Compound  Theory  Remark  Sheet density [10¹²/cm²]  Mean barrier height [eV]  Least buckling of a nitride plane [Å]  Depth of the electron gas [Å]  Subband splitting [eV]
+0.3%-strained heterostructure on GaN with the barrier sequence (AlN)_13(GaN)_1, a top contact of TiC and In incorporated in channel plane 4  Ours   (PBE)  planes in order from the GaN  18.7  2.23  0.57  7.91  0.971
TiN on GaN with an interlayer of ten aluminum nitride planes followed by one gallium nitride plane (strain −2.2%, indium in plane no. 4 of the channel)  Ours   (PBE)  planes in order from the GaN  25.3  1.88  0.61  8.11  1.17